First-principles data

glassy Si<sub>2</sub>N<sub>2</sub>O, reaction Si-N + HCl → Si-Cl + H-N of one molecule with one Si-N bond, post-reaction configuration for one typical 1.72 Å bond, original first shell of the attacked Si: 4 N, of the leaving N: 3 Si at 118° and 128° to the bond; r2SCAN+rVV10 (remark: a learned potential made the glass; other bonds change too; the molecule splits at another bond first; the attacked bond doesn't fully break); QTAIM charge of the attacked Si center: 3.06 e; Bader charge on the leaving N atom: -2.04 e; Bader charge q of the Cl from the incoming molecule: -0.78 e; Bader charge q(H) of the transferred atom: 0.48 e
low-k organosilicate glass (SiCOH) with a 1:3 CH3:Si ratio (Si<sub>30</sub>C<sub>10</sub>O<sub>55</sub>H<sub>30</sub> supercell), reaction Si-CH3 + HBr → Si-Br + CH4 of one molecule with one Si-CH3 bond, pre-reactive complex, single site picked for low TS energy, d(Si–C) = 1.84 Å, attacked Si coordination 3 O + 1 C, leaving C coordination 3 H + 1 Si, angles to the bond at C = 111°, 111°, 111°; r2SCAN+rVV10 (remark: the glass is a bond-switching model); QTAIM charge of the attacked Si center: 3.16 e; Bader charge on the leaving C atom: -0.79 e; Bader charge q of the Br from the incoming molecule: -0.26 e; Bader charge q(H) of the transferred atom: 0.25 e
SiOCN (amorphous, 11 at% H, model formula Si<sub>40</sub>O<sub>40</sub>N<sub>18</sub>C<sub>10</sub>H<sub>14</sub>), reaction Si-N + HBr → Si-Br + H-N of one molecule with one Si-N bond, at one 1.78 Å bond picked as typical, with the attacked Si bonded to 1 O, 2 N and 1 C, and the leaving N to 3 Si at angles of 109° and 126° to the bond, before the molecule comes; r2SCAN+rVV10 (remark: the glass is a bond-switching model); QTAIM charge of the attacked Si center: 3.05 e; Bader charge on the leaving N atom: -2.29 e
H<sub>12</sub>Si<sub>108</sub> model of a-Si:H with 10% H, reaction Si-H + HBr → Si-Br + H2 of one molecule with one Si-H bond, at one 1.49 Å bond picked for a low transition state, with the attacked Si bonded to H at 1.49, Si at 2.37, Si at 2.42 and Si at 2.48 Å, and the leaving H to 1 Si, at the transition state; r2SCAN+rVV10 (remark: a learned potential made the glass; other bonds change too; the highest of 3 saddles; a higher saddle may lie on the way; the gap nearly closes, so one determinant may be unreliable); QTAIM charge of the attacked Si center: 0.02 e; Bader charge on the leaving H atom: -0.03 e; Bader charge q of the Br from the incoming molecule: -0.57 e; Bader charge q(H) of the transferred atom: 0.00 e